Computed values

When a chlorine atom occupying a carbon lattice site (next to 6 Mo) in hexagonal WMo<sub>3</sub>C<sub>4</sub> (space group P6<sub>3</sub>/mmc, hexagonal) (1 in 16) is calculated with r²SCAN, the density of states within about 0.4 eV of the Fermi level is 0.298 states/eV per atom.
We ran r2SCAN+rVV10 on a neutral oxygen vacancy (next to 2 Ir and 1 Ti) in orthorhombic TiIrO<sub>4</sub> (space group Cmmm, orthorhombic) (24-atom cell) and found that its density of states within about 0.4 eV of the Fermi level is 0.408 states/eV per atom.
When a chlorine atom occupying a nitrogen lattice site (site 2 of 4) in hexagonal W<sub>6</sub>MoN<sub>7</sub> (space group P-6m2, hexagonal) (14.3% Cl) is calculated with r2SCAN+D3(BJ)-ATM, the density of states within about 0.4 eV of the Fermi level is 0.466 states/eV per atom.
When a neutral Ta vacancy (next to 4 As and 2 P) in Ta2AsP (space group Imm2) (36-atom cell) is calculated with GGA-PBE, the density of states within about 0.4 eV of the Fermi level is 0.372 states/eV per atom.
We ran GGA-PBE on monoclinic Ti<sub>4</sub>CoIrNi<sub>2</sub>Si<sub>4</sub> (space group Pm, monoclinic) and found that its density of states within about 0.4 eV of the Fermi level is 0.705 states/eV per atom and its energy of mixing from Ti2IrNiSi2 and Ti2CoNiSi2 in the P21/m structure is 1.476 meV/atom.
When Ge5S7Se3 (space group P3m1) is calculated with PBE+D3(BJ) (remark: doubtful), the density of states within about 0.4 eV of the Fermi level is 0.154 states/eV per atom.
When an antimony atom occupying a tellurium lattice site in a sheet of B<sub>2</sub>CTe (25% Sb) is calculated with GGA-PBEsol (remark: doubtful: differences from other cells or methods may come from unequal k-meshes, smearings or other settings), the density of states within about 0.4 eV of the Fermi level is 0.202 states/eV per atom.
When tetragonal TiGaAl (space group I4<sub>1</sub>md, tetragonal) is calculated with GGA-PBEsol, the density of states within about 0.4 eV of the Fermi level is 0.425 states/eV per atom.
We ran LAK on a neutral titanium vacancy in trigonal HfZr<sub>3</sub>Ti<sub>2</sub>N<sub>6</sub> (space group P-3m1, trigonal) (48-atom cell) and found that its density of states within about 0.4 eV of the Fermi level is 0.309 states/eV per atom.
When a neutral aluminum vacancy in tetragonal Th<sub>2</sub>AlH<sub>4</sub> (space group I4/mcm, tetragonal) (42-atom cell) is calculated with r²SCAN, the density of states within about 0.4 eV of the Fermi level is 0.322 states/eV per atom.
We ran GGA-PBEsol on a neutral germanium vacancy (site 2 of 3) in rhombohedral Si<sub>4</sub>CGe<sub>3</sub> (space group R3m, rhombohedral) (32-atom cell) and found that its density of states within about 0.4 eV of the Fermi level is 0.211 states/eV per atom.
We ran r²SCAN on an antimony atom occupying a tin lattice site (3-fold site) in rhombohedral Ge<sub>2</sub>Si<sub>3</sub>C<sub>3</sub>Sn<sub>2</sub> (space group R3m, rhombohedral) (1 in 8) and found that its density of states within about 0.4 eV of the Fermi level is 0.119 states/eV per atom.